First-principles data

Compound; Case; Theory; Remark; Lower limit of log10 of the uptake rate on Cu(111) over that on SiOCH (250 °C); Lower limit of log10 of the uptake rate on Cu(111) over that on SiOCH (350 °C); Upper limit of log10 of the uptake rate on Cu(111) over that on SiOCH (250 °C); Upper limit of log10 of the uptake rate on Cu(111) over that on SiOCH (350 °C)
bare Cu(111) vs. methylated a-SiO₂ as a SiOCH model (2.8 nm⁻² Si-CH₃, 1.4 nm⁻² OH); "initial uptake of RuO4 after the inhibitor butanoic acid (100 Pa; a full layer wherever it stays), precursor at 10 Pa"; transition-state theory on rev-vdW-DF2//r2SCAN+rVV10 (no better than guessing on published processes); "this method missed its lab check on sticking probabilities; first steps on ideal surfaces, not a film's selectivity; one patch of a glass that a learned potential made; the limits are for a further step that takes 1 s or no time; the slab may have a lower form; this approach missed its lab check on selectivity; uptake on Cu(111) is rough; uptake on SiOCH may be too low"; -1.1; 8.5; 0.6; 12.0